Computed values

Task: estimate the HSE06 result for W on Hf's site in HfZrO4 [Cmmm] (remark: a further charge may be stable).
Answer: highest stable charge state 2 e and lower end of the stable charge-state range -1 e

Task: estimate the r2SCAN ΔSCF result for the nitrogen-chlorine pair (N<sub>C</sub>–Cl<sub>C</sub>) in 4H-SiC [P6<sub>3</sub>mc] (4H polytype, charge +2, on the C site with 4 Si at 1.88 to 1.90 Å, atom: Cl with 4 Si at 2.21 to 2.67 Å and 1 N at 2.74 Å, part of the defect) (remark: such values missed their lab check, which had only other elements).
Answer: Cl 2p core-level shift with respect to Cl_C in the +3 charge state -0.73 eV, Cl 2p initial-state CLS vs. Cl_C (q = +3) -0.83 eV and final-state contribution to the Cl 2p core-level shift relative to Cl on the C site in charge state +3 0.10 eV

Task: estimate the r2SCAN+rVV10 result for perovskite-phase KTaO<sub>3</sub> ((001) film at 0% biaxial strain, space group Pm-3m) (remark: not checked against measurements).
Answer: O character of the VBM 1 and fraction of Ta character at the bottom of the conduction band 0.94

Task: estimate the HSE06 on r2SCAN geometries result for an O atom (bonded to 1 In and 2 Ga; 3.61 Å from the defect) at interstitial H (charge +1; as a hydroxyl; nearest metals Zn at 2.4 Å, Ga at 2.5 Å, In at 2.6 Å, In at 2.9 Å and Ga at 3.0 Å) in amorphous oxide with a metal composition of In:Ga:Zn = 3:2:1 (remark: such values missed their lab check; a learned potential made the glass).
Answer: ¹⁷O quadrupole coupling C_Q (eQV_zz/h) 3.83 MHz

Q: What does PBEsol ΔSCF on r2SCAN+rVV10 geometries give for a Si atom (in SiH3; bonded to 3 H, and to O of the surface) of reacted SiH4 (split into SiH3 (on O) and H (on Zr)) on clean monoclinic ZrO<sub>2</sub>(-111) surface (coverage 0.75 per nm²) (remark: not checked against measurements; other products may be lower)?
A: The Si 2p3/2 BE shift from Si with 4 bonded H neighbors in SiH<sub>4</sub> vapor is -1.46 eV.

Q: What does HSE06 on r2SCAN geometries give for an O atom (bonded to 1 Ga and 2 Zn; to 1 Ga and 3 Zn without the defect; 3.51 Å from the defect) at an O vacancy holding one H (charge -1; as H on metal; the missing O was bonded to 4 Zn; nearest metals Zn at 1.5 Å, Zn at 1.7 Å, In at 2.1 Å, Zn at 2.7 Å and Zn at 3.3 Å) in amorphous oxide with a metal composition of In:Ga:Zn = 1:1:4 (remark: such values missed their lab check; a learned potential made the glass; it may ionize in a larger cell; metals trap two of the electrons, and in HSE06 such forms are almost never as stable as charge +1)?
A: The ¹⁷O quadrupole coupling C_Q (eQV_zz/h) is 4.06 MHz.

Q: What does PBEsol give for Ti-substituted Pca2₁ ZrO<sub>2</sub>, 18.8% of cation sites (stress-free, one quasi-random Zr26Ti6O64 cell, uniform polarization reversal with the polar and spacer layers swapping roles) (remark: not checked against measurements; another path to the same state is lower)?
A: The switching barrier E<sub>b</sub> is 47.9 meV per formula unit.

Task: estimate the RPBE ΔSCF on r2SCAN+rVV10 geometries result for a C atom (in C2H5Al; bonded to 2 H, C and Al) of reacted AlEt3 (split into C2H5Al (on W) and 2 × C2H5 (on W)) on uncovered (110) face of tungsten (coverage 0.88 per nm²) (remark: its lab check passed, but had no case like this; other products may be lower; a charge-transfer final state, so the main line may lie higher).
Answer: E<sub>B</sub>(C 1s) (E<sub>F</sub> = 0, calibrated to one experimental line) 283.75 eV

Task: estimate the DD-r2SCAN + one-dimensional multiphonon theory with HSE06 coupling result for a hydrogen interstitial in zircon-type HfSiO<sub>4</sub> (net spin 1 μB at charge 0 and 0 μB at charge -1) (remark: one charge is never the lowest (negative U); one vibration describes it poorly; other routes probably dominate; such values missed their lab check badly, and real capture can be far faster).
Answer: direct multiphonon hole capture cross-section at 300 K, charge state -1 2.3e-21 cm²

Task: estimate the r2SCAN+rVV10 result for RuO4 adsorbed on a full inhibitor layer of 1,2,4-triazole (bound by triazole + OH* → C2H2N3* + H2O; 3.4 per nm²), less one molecule per cell, on amorphous SiO<sub>2</sub> with 4.1×10¹⁴ OH/cm² (1.45 nm² cell) (remark: not checked against measurements; one patch of a glass that a learned potential made; the slab has a lower form).
Answer: ΔE<sub>ads</sub> for the molecularly adsorbed state (negative = stable) -0.54 eV

Task: estimate the r2SCAN+rVV10 result for a 3-atom Cu cluster adsorbed on Cl-passivated Si(100)-2×1, one Cl bonded to every dimer atom (lowest flat-lying form) (remark: an atom lies within the surface; the flat form isn't level).
Answer: minimum Cu–Cu distance within the cluster 2.36 angstrom, nearest-neighbour distance to surface Si 2.40 angstrom, cluster net charge from Bader analysis 0.46 e, cluster net spin magnetic moment from Hirshfeld analysis 0.0 μ_B and binding energy of the cluster to the surface, relative to the free cluster in the same frozen geometry (positive if bound) 4.37 eV

Task: estimate the ωB97M-V/SMD//B3LYP-D4 result for the first transition state in the aqueous cleavage of the B-O bond of B(OH)2-OPO(OH)2 (a cluster model of borophosphosilicate glass) by OH⁻ (3 further explicit waters, etchant at 1 mol/L, associative path; at this point: B-O forms).
Answer: Wiberg bond index (WBI) for the B-O bond to the departing group 0.81, IAO partial charge of the central B 0.90 e, IAO charge q(O) of the leaving atom -0.87 e and Wiberg bond index (WBI) for the incipient B–O bond 0.29

Task: estimate the DD-r2SCAN result for Ga on P's site in zinc-blende InP [F-43m] (net spin 1 μB at charge -1 and 0 μB at charge -2) (remark: such values missed their lab check).
Answer: reorganisation energy λ for q = -1, starting at the q = -2 equilibrium geometry 0.23 eV, electron–phonon coupling strength (Huang–Rhys factor) in charge state -1, from the geometry of charge state -2 16, effective phonon energy ħΩ in charge state -1, along the -1/-2 configuration coordinate 13 meV, reorganisation energy λ for q = -2, starting at the q = -1 equilibrium geometry 0.26 eV, electron–phonon coupling strength (Huang–Rhys factor) in charge state -2, from the geometry of charge state -1 16 and effective phonon energy ħΩ in charge state -2, along the -1/-2 configuration coordinate 15 meV

Q: What does HSE06 + Boltzmann transport with a constant mean free path give for the Lu-Pd compound Lu<sub>3</sub>Pd<sub>4</sub> [R-3] (r2SCAN structure) (remark: not checked against measurements)?
A: The three-axis-averaged transverse orbital Δρ/ρ(0) at Bℓ = 100 T nm (ℓ the mean free path) is 2.4 %, the three-axis-averaged transverse orbital Δρ/ρ(0) at Bℓ = 1000 T nm (ℓ the mean free path) is 54 %, the ordinary (orbital) longitudinal magnetoresistance averaged over three axes at a field–mean-free-path product of 100 T nm is 1.2 % and the ordinary (orbital) longitudinal magnetoresistance averaged over three axes at a field–mean-free-path product of 1000 T nm is 25 %.

Task: estimate the r2SCAN result for the perfect screw dislocation in Ge [Fd-3m] (Burgers vector 1/2⟨110⟩, line along ⟨110⟩, core structure: glide set, reconstructed with a double period, dipole array with cores 20 Å apart) (remark: the same calculation in HSE06 missed its lab check).
Answer: highest occupied electronic state referenced to the bulk valence band edge (bulk E<sub>g</sub> = 0.34 eV) 0.05 eV and lowest unoccupied level relative to the bulk VBM (bulk band gap 0.34 eV) 0.15 eV

Q: What does r2SCAN+rVV10 give for the ligand transfer F* + Al(CH3)3 → CH3* + AlF(CH3)2, which hands CH3 to a top Hf atom (originally bonded to 5 F and 1 O) on a-HfO<sub>2</sub> surface, F surface density 6.7 nm⁻² (1.19 nm² cell) (remark: one patch of a glass that a learned potential made; the surface is metastable, as it has a lower form)?
A: The equilibrium length of the newly formed C-Hf bond in the optimized product structure is 2.19 angstrom.

Q: What does ωB97M-V//ωB97X-D3(BJ) give for gaseous GaHI (name: hydridoiodogallium) (remark: not checked against measurements; probably a little low, as the bonds to iodine come out too short)?
A: The EA_v is 1.56 eV and the vertical detachment energy (VDE) of the anion is 2.60 eV.

Q: What does r2SCAN give for an O atom (neighbours In at 2.07 Å (which has 3 O), Zn at 2.08 Å (4 O), Zn at 2.12 Å (4 O), In at 2.22 Å (6 O); 3.11 Å from the defect) at an O vacancy (charge +1; the missing O was bonded to 1 In and 3 Zn; nearest metals In at 1.6 Å, Zn at 2.0 Å, Zn at 2.2 Å, Zn at 2.6 Å and Zn at 3.0 Å) in amorphous In-Ga-Zn oxide (In:Ga:Zn = 5:1:6) (remark: a learned potential made the glass; this form is never the stable one in HSE06)?
A: The N<sub>s</sub>↑ − N<sub>s</sub>↓ in the atom's PAW sphere is 0.005 electrons and the p-electron spin moment of the atom within its PAW sphere is 0.084 electrons.

Q: What does PBEsol give for perovskite CaTiO<sub>3</sub>:Zr (1 Zr_Ti per 8 f.u.) (stress-free, space group P1, pseudocubic axes a ≤ b ≤ c) (remark: not checked against measurements; the cell is polar, so this may be a frozen ferroelectric's response; includes local shifts around the defects)?
A: The P<sub>ion</sub> (formal charges) is 8.9 μC/cm2.

Task: estimate the PBEsol (partly with r2SCAN force constants) + T-matrix and Boltzmann transport result for gallium-site rhodium in GaN (gallium nitride) (charge +2, no free-carrier scattering, 1e20 defects/cm³, 300 K, relaxation-time approximation) (remark: the same calculation in r2SCAN missed its lab check on dopants that give free carriers; the defect's scattering is probably a little low; from a small supercell, whose images affect the defect strongly).
Answer: frequency up to which the spectral thermal conductivity integrates to 50% of κ<sub>lat</sub> 2.0 THz and MFP below which phonons contribute 50% of the lattice thermal conductivity 980 nm

Q: What does ωB97X-D3(BJ) give for gaseous Fe(CO)2⁺ (quartet, cation of: dicarbonyliron)?
A: The Hirshfeld charge q(Fe) is 0.56 e, the Hirshfeld charge per carbonyl ligand is 0.22 e, the Hirshfeld N<sub>α</sub> − N<sub>β</sub> for the Fe atom is 3.02 and the spin population per CO ligand (Hirshfeld) is -0.01.

Task: estimate the r2SCAN molecular dynamics result for one impact of a neutral 25 eV Ar atom on clean Si<sub>0.5</sub>Ge<sub>0.5</sub>(100)-p(2×2) surface with buckled dimers (incident along the normal, aimed at a point 0.1 Å from the middle of the widest gap between the top atoms, on a line that passes 0.51 Å from Ge 2.9 Å below the top and 1.52 Å from Ge 4.3 Å below the top, slab at 0 K, depths below the host's highest atom, negative above it) (remark: one trajectory, not a mean).
Answer: slab kinetic energy at 1.2 fs 0.00 eV, slab kinetic energy at 7.1 fs 0.00 eV, slab kinetic energy at 13 fs 0.00 eV, slab kinetic energy at 19 fs 0.01 eV, slab kinetic energy at 25.2 fs 0.07 eV and slab kinetic energy at 32.2 fs 0.66 eV

Q: What does ωB97X-D3(BJ) give for gaseous Co(SiCl3)(CO)4⁺ (doublet, cation of: tetracarbonyl(trichlorosilyl)cobalt)?
A: The largest ∠C–Co–Si is 176 degrees.

Task: estimate the CCSD(T)//ωB97X-D3(BJ) result for the gas-phase dissociative ionization e⁻ + Ti(NEtMe) → Ti⁺ + NEtMe + 2 e⁻ (remark: not checked against measurements; a ground state's spin is unsure).
Answer: thermodynamic threshold (T = 0 K) 9.91 eV